Calculated properties

Formula, Space group, Method, Average electron effective mass [m_0]
Mg₄Zn₃O₇, C2/m, DFT (r2SCAN), 0.31